| Formula | Space group | Case | Theory | Result |
|---|---|---|---|---|
| AgCu2AsTe4 | I-42m | - | r2SCAN | density of states within about 0.2 eV of the Fermi level 0.209 states/eV per atom |
| cubic Laves phase NbCo2 | - | +2% uniaxial strain along [111] | r²SCAN+SOC | density of states within about 0.2 eV of the Fermi level 1.495 states/eV per atom; energy relative to the unstrained cell 5.325 meV/atom; uniaxial stress, positive in tension 6.664 GPa |
| V2Ga | I4/mmm | on the lattice of V2Al | HSEsol | density of states within about 0.2 eV of the Fermi level 0.446 states/eV per atom; mean Fermi velocity 5.014 10⁵ m/s |
| fluorite-type PtSn2 | - | - | rMS-RPBEl | density of states within about 0.2 eV of the Fermi level 0.320 states/eV per atom; mean Fermi velocity 9.223 10⁵ m/s |
| Mg2LaSi2 | P4/mmm | - | HSE06 | density of states within about 0.2 eV of the Fermi level 0.266 states/eV per atom |
| ZrAuZn4 | P6/mmm | -0.8% biaxial strain in the (11-20) plane | PBEsol | density of states within about 0.2 eV of the Fermi level 0.393 states/eV per atom; energy relative to the unstrained cell 1.433 meV/atom; mean in-plane stress, positive in tension -1.915 GPa |
| NbMo3Ru4 | P-6m2 | - | HSE06 | density of states within about 0.2 eV of the Fermi level 0.703 states/eV per atom |
| TaSe2 | R-3m | +3% biaxial strain in the (0001) plane, other dimensions held | optB88-vdW | density of states within about 0.2 eV of the Fermi level 0.678 states/eV per atom; mean Fermi velocity 4.095 10⁵ m/s; energy relative to the unstrained cell 19.30 meV/atom; mean in-plane stress, positive in tension 4.090 GPa |
| La3Ga | I4/mmm | - | BEEF-vdW | density of states within about 0.2 eV of the Fermi level 1.423 states/eV per atom; mean Fermi velocity 3.321 10⁵ m/s |
| PdAl4Si | R-3m | - | SCAN | density of states within about 0.2 eV of the Fermi level 0.301 states/eV per atom |
| Pd2In | Fd-3m | on the lattice of Ni2In | r2SCAN | density of states within about 0.2 eV of the Fermi level 0.564 states/eV per atom |
| TaSi4C4Sn | P3m1 | - | r2SCAN | density of states within about 0.2 eV of the Fermi level 0.356 states/eV per atom |